[r²SCAN with HSE06's shift] melt-quenched amorphous SiO2-B2O3-ZnO-La2O3 (19.6 mol% ZnO, 15.3 mol% B2O3 and 7.4 mol% La2O3, balance SiO2) (remark: a learned potential made the glass): refractive index at 633 nm = 1.623
[r²SCAN with HSE06's shift] amorphous In62Sn38 oxide (remark: a learned potential made the glass): refractive index at 633 nm = 2.124